First-principles data

Task: estimate the PET-OMAD-S (machine-learned potential) result for Ga6AsP5 in R3, rhombohedral.
Answer: lowest optical phonon at the zone centre (negative if imaginary) 66.07 cm⁻¹

Task: estimate the MACE-MPA-0 (machine-learned potential) result for Ba5As2OTe in P4/mmm, tetragonal.
Answer: lowest optical phonon at the zone centre (negative if imaginary) 29.86 cm⁻¹

Q: What does PET-OMAD-S (machine-learned potential) give for Y4SSe5 in C2/m?
A: The lowest optical phonon at the zone centre (negative if imaginary) is 53.04 cm⁻¹.

Task: estimate the PBEsol result for Ti2MnRh2CuGa2 in P-4m2, tetragonal.
Answer: lowest optical phonon at the zone centre (negative if imaginary) 111.4 cm⁻¹

Q: What does MACE-MPA-0 (machine-learned potential) give for Nb3Co2Cu in P4/mmm, tetragonal?
A: The lowest optical phonon at the zone centre (negative if imaginary) is 70.72 cm⁻¹.

Q: What does r2SCAN give for CsKPdSi2 in P-6m2?
A: The lowest optical phonon at the zone centre (negative if imaginary) is 26.49 cm⁻¹.

Q: What does r2SCAN give for L12 YPd3 in Pm-3m?
A: The lowest optical phonon at the zone centre (negative if imaginary) is 121.8 cm⁻¹.

Task: estimate the PBEsol result for Sr2UMgO6 in Fm-3m.
Answer: lowest optical phonon at the zone centre (negative if imaginary) -176.2 cm⁻¹

Q: What does GFN1-xTB (tight binding) give for Ag8Ga in I4/mmm, tetragonal?
A: The lowest optical phonon at the zone centre (negative if imaginary) is 66.36 cm⁻¹.

Task: estimate the SevenNet-0+D3(BJ) (machine-learned potential) result for Sr2SeI2 in R-3m, rhombohedral.
Answer: lowest optical phonon at the zone centre (negative if imaginary) 42.29 cm⁻¹

Q: What does MACE-MPA-0 (machine-learned potential) give for Pd6Ni2AuSn3 in C2/m, monoclinic?
A: The lowest optical phonon at the zone centre (negative if imaginary) is 38.72 cm⁻¹.

Task: estimate the MACE-MPA-0 (machine-learned potential) result for MgZn4S3Se2 in R3m, rhombohedral.
Answer: lowest optical phonon at the zone centre (negative if imaginary) 39.69 cm⁻¹

Task: estimate the PBEsol result for MgTaPt2 in Fm-3m, cubic.
Answer: lowest optical phonon at the zone centre (negative if imaginary) 31.79 cm⁻¹

Task: estimate the r2SCAN+D3(BJ) result for AsSeF in P2_1, monoclinic.
Answer: lowest optical phonon at the zone centre (negative if imaginary) 62.26 cm⁻¹, mean electronic relative permittivity 5.940 and long-wavelength refractive index (mean over directions) 2.437

Q: What does SevenNet-0 (machine-learned potential) give for Nb2WTiO8 in Cmmm, orthorhombic?
A: The lowest optical phonon at the zone centre (negative if imaginary) is -55.06 cm⁻¹.

Q: What does GFN1-xTB (tight binding) give for Ga2AlAs3 in I-4m2, tetragonal?
A: The lowest optical phonon at the zone centre (negative if imaginary) is 58.66 cm⁻¹.

Q: What does PBEsol give for ZrRhAgSn in F-43m?
A: The lowest optical phonon at the zone centre (negative if imaginary) is 94.94 cm⁻¹.

Task: estimate the PET-MAD-S 1.6 (machine-learned potential) result for Sr2CaIn2As4 in C2/m, monoclinic.
Answer: lowest optical phonon at the zone centre (negative if imaginary) 57.41 cm⁻¹

Q: What does PBEsol give for Li3NbO8 in I-42m, tetragonal?
A: The lowest optical phonon at the zone centre (negative if imaginary) is -52.92 cm⁻¹, the mean electronic relative permittivity is 3.188, the long-wavelength refractive index (mean over directions) is 1.786 and the birefringence (extraordinary less ordinary index) is 0.013.

Q: What does LDA give for AlB2 in P6/mmm?
A: The lowest optical phonon at the zone centre (negative if imaginary) is 311.1 cm⁻¹.

Q: What does EAM (force field) give for PtCu3Al4 in P4/mmm, tetragonal (remark: doubtful: it relaxed to a cell whose proportions differ from the given one's by over 8%)?
A: The lowest optical phonon at the zone centre (negative if imaginary) is 65.32 cm⁻¹.

Q: What does MACE-MPA-0 (machine-learned potential) give for Ta3Nb4 in I4/mmm, tetragonal?
A: The lowest optical phonon at the zone centre (negative if imaginary) is 33.88 cm⁻¹.

Q: What does PBEsol give for CrMoC2 in P-6m2?
A: The lowest optical phonon at the zone centre (negative if imaginary) is 272.3 cm⁻¹.

Task: estimate the PET-MAD-S 1.6 (machine-learned potential) result for SrSc2S4 in I422, tetragonal.
Answer: lowest optical phonon at the zone centre (negative if imaginary) 48.45 cm⁻¹

Task: estimate the MACE-MPA-0 (machine-learned potential) result for W2CrMn in Fm-3m, cubic.
Answer: lowest optical phonon at the zone centre (negative if imaginary) 155.2 cm⁻¹

Q: What does r2SCAN+D4 give for Li6UO6 in R-3m, rhombohedral (+3% isotropic strain within the (0001) plane)?
A: The lowest optical phonon at the zone centre (negative if imaginary) is 78.77 cm⁻¹, the mean electronic relative permittivity is 3.029, the long-wavelength refractive index (mean over directions) is 1.740 and the birefringence (extraordinary less ordinary index) is -0.082.

Q: What does PBEsol give for Co2BC3 in Fmmm?
A: The lowest optical phonon at the zone centre (negative if imaginary) is 106.8 cm⁻¹.

Q: What does PET-OMat-S (machine-learned potential) give for MgZn3STe3 in R3m, rhombohedral?
A: The lowest optical phonon at the zone centre (negative if imaginary) is 32.39 cm⁻¹.

Task: estimate the PBEsol result for TiTaIrRu5 in Pmm2, orthorhombic.
Answer: lowest optical phonon at the zone centre (negative if imaginary) 107.5 cm⁻¹

Task: estimate the MACE-MPA-0 (machine-learned potential) result for Fe2Co2Al7 in C2/m, monoclinic.
Answer: lowest optical phonon at the zone centre (negative if imaginary) 119.7 cm⁻¹

Q: What does PET-MAD-S 1.6 (machine-learned potential) give for BaYSb in I4/mmm, tetragonal?
A: The lowest optical phonon at the zone centre (negative if imaginary) is 58.93 cm⁻¹.

Q: What does r2SCAN give for BaCdSbF in P4/nmm, tetragonal?
A: The lowest optical phonon at the zone centre (negative if imaginary) is 49.48 cm⁻¹.